Calculations on SH on Te's site in free-standing monolayer 2H-MoTe2 with r²SCAN+rVV10 (remark: a lower bound, as the guest's own compounds aren't counted; not checked against measurements) yield a formation energy when neutral (Mo-rich, with S from α-S and H from H2 gas) of -0.52 eV and a formation energy when neutral (Te-rich, with S from α-S and H from H2 gas) of -0.19 eV.
Calculations on O_ad on free-standing ML 2H-MoS2 at 4% tensile biaxial strain with HSE06 (remark: not checked against measurements) yield a neutral defect formation energy referenced to O2 gas of -0.43 eV.
Calculations on a single Cl-for-S substitution in a freestanding 2H-WS2 monolayer strained in plane to ε_xx = ε_yy = −2% with r²SCAN+rVV10 (remark: not checked against measurements) yield an E_f(q=0), references Cl2 gas and α-S of 1.51 eV.
Calculations on Ta on Mo's site beside an adatom of H in free-standing monolayer 2H-MoSe2 with rev-vdW-DF2 (remark: the same atoms are lower as another defect; a lower bound, as the guest's own compounds aren't counted; not checked against measurements) yield a formation energy in the neutral charge state (Mo-rich, bcc Ta and H2 gas as the Ta and H reservoirs) of 0.32 eV and a formation energy in the neutral charge state (Se-rich, bcc Ta and H2 gas as the Ta and H reservoirs) of -1.53 eV.
With rev-vdW-DF2, we obtain for Pt at the Pd site of monolayer PdS2 in the pentagonal phase (free-standing) (remark: a lower bound, as the guest's own compounds aren't counted; not checked against measurements) a formation energy of the neutral defect, S-rich, relative to face-centred cubic Pt of -0.67 eV and a formation energy of the neutral defect, Pd-rich, relative to face-centred cubic Pt of -0.09 eV.
Calculations on F on Se's site in free-standing monolayer 2H-WSe2 with HSE06 (remark: a lower bound, as the guest's own compounds aren't counted; not checked against measurements) yield a neutral defect formation energy (W-rich, F from F2 gas) of -1.12 eV and a neutral defect formation energy (Se-rich, F from F2 gas) of -0.15 eV.
With HSE06, we obtain for C-for-In substitution in a freestanding monolayer of InSe (remark: a lower bound, as the guest's own compounds aren't counted; not checked against measurements) a formation energy of the neutral defect under In-rich conditions, with C from graphite of 5.27 eV and a formation energy of the neutral defect under Se-rich conditions, with C from graphite of 3.98 eV.
Calculations on Te-for-W substitution in a freestanding 2H-phase WTe2 monolayer with rev-vdW-DF2 (remark: not checked against measurements) yield a formation energy when neutral (from solid Te and bcc W) of 3.26 eV.
With rev-vdW-DF2, we obtain for Ge replacing B next to a vacant N site in a free-standing h-BN monolayer (remark: a lower bound, as the guest's own compounds aren't counted; not checked against measurements) an E^f(q = 0) at the B-rich limit, Ge chemical potential set by bulk Ge in the diamond structure of 5.42 eV and an E^f(q = 0) at the N-rich limit, Ge chemical potential set by bulk Ge in the diamond structure of 5.42 eV.
With r²SCAN+rVV10, we obtain for selenium vacancy in free-standing single-layer 1T-HfSe2 (remark: depends on the cell's size; not checked against measurements) a ΔE_f (q = 0, solid Se reference) of 3.41 eV, a defect formation energy in the neutral charge state, Hf-rich limit of 1.21 eV and a defect formation energy in the neutral charge state, Se-rich limit of 3.41 eV.
With r²SCAN+rVV10, we obtain for Ga on Sn's site in free-standing monolayer 1T-SnS2 (remark: a lower bound, as the guest's own compounds aren't counted; not checked against measurements) an E_form (neutral, Sn-rich, solid Ga reservoir) of 1.17 eV and an E_form (neutral, S-rich, solid Ga reservoir) of -0.21 eV.
Calculations on Sn-for-Si substitution in a freestanding monolayer of MoSi2N4 with rev-vdW-DF2 (remark: not checked against measurements) yield a formation energy when neutral (from α-Sn and diamond-structure Si) of 4.22 eV.
With rev-vdW-DF2, we obtain for Te-for-S substitution in a freestanding monolayer of GaS (remark: a lower bound, as the guest's own compounds aren't counted; not checked against measurements) an E_form (neutral, Ga-rich, solid Te reservoir) of -0.38 eV and an E_form (neutral, S-rich, solid Te reservoir) of 0.90 eV.